Calculated properties

RaAl2O(BO3)2 in R32 / DFT (r2SCAN) / electron density of states mass 0.51 m_e / effective density of conduction states at 300 K 9.1e+18 per cm³ / distance to the next conduction band 1.59 eV / hole mass 2.3 m_e / hole density of states mass 3.7 m_e / effective density of valence states at 300 K 1.8e+20 per cm³
Cs2 F6 Li1 Mo1 in #225 / r2SCAN+U / electron density of states mass 22 m_e / effective density of conduction states at 300 K 2.6e+21 per cm³ / distance to the next conduction band of its spin 0.00 eV / hole mass 18 m_e / hole density of states mass 13 m_e / effective density of valence states at 300 K 1.2e+21 per cm³
C13H13FN2O3 in P-1 / r2SCAN+rVV10 / electron density of states mass 11 m_e / effective density of conduction states at 300 K 9.6e+20 per cm³ / distance to the next conduction band 0.01 eV / hole mass 7.6 m_e / hole density of states mass 5.7 m_e / effective density of valence states at 300 K 3.4e+20 per cm³
RbPu2Br6 in P-31m / r2SCAN+rVV10 / electron density of states mass 18 m_e / effective density of conduction states at 300 K 1.9e+21 per cm³ / distance to the next conduction band of its spin 0.19 eV / hole density of states mass 22 m_e / effective density of valence states at 300 K 2.6e+21 per cm³ / distance to the next valence band of its spin 0.43 eV